Simulation summary

DFT-r2SCAN run on ordered Ti2Mg0.25Cd0.75 (space group #12) finished: formation enthalpy = -0.08 eV/atom
RPA@r2SCAN run on Ca2AuSi (space group #225) finished: formation enthalpy = -0.49 eV/atom
AM05 run on Al2BiSbTe4 (space group #10) finished: formation enthalpy = -0.09 eV/atom
PET-OMAD-S (machine-learned potential) run on InB2N2P (space group #119) finished: formation enthalpy = -0.08 eV/atom
PET-OMAD-S (machine-learned potential) run on Cu2Zn3 (space group #164) finished: formation enthalpy = -0.03 eV/atom [lab value: Cu2Zn3 (phase not stated): formation enthalpy = -16 kcal/mol (298 K)]
r2SCAN+D4 run on ordered AlP0.4Sb0.2As0.4 (space group #5) (remark: doubtful: it includes the strain energy of another functional's geometry) finished: formation enthalpy = -0.56 eV/atom
r2SCAN+D3(BJ)-ATM run on RbLiMgO2 (space group #12) (remark: doubtful: it includes the strain energy of another functional's geometry) finished: formation enthalpy = -2.15 eV/atom
DFT-r2SCAN run on Ba2AuO3 (space group #71) finished: formation enthalpy = -2.04 eV/atom
DFT-HSE06 run on InAl3N3P (space group #6) (remark: doubtful: it includes the strain energy of another functional's geometry) finished: formation enthalpy = -0.82 eV/atom
r2SCAN+rVV10 run on chromatite (CaCrO4) (remark: doubtful: it includes the strain energy of another functional's geometry) finished: formation enthalpy = -2.50 eV/atom [lab value: formation enthalpy = -337.1 kcal/mol]
DFT-PBEsol run on Ti2InAl3 (space group Cmmm) finished: formation enthalpy = -0.33 eV/atom
DFT-PBEsol run on Nb7Ge (space group #200) finished: formation enthalpy = -0.17 eV/atom
r2SCAN+SOC run on ordered ScMoSn0.75Ge0.25 (space group #107) finished: formation enthalpy = -0.34 eV/atom
DFT (LDA) run on ordered MgS0.5Se0.5 (space group #122) finished: formation enthalpy = -1.37 eV/atom
MS-B86bl run on MgTaCu2 (space group Pmmm) finished: formation enthalpy = 0.04 eV/atom
SevenNet-0+D3(BJ) (machine-learned potential) run on Ba5N2S2 (space group C2/m) finished: formation enthalpy = -1.21 eV/atom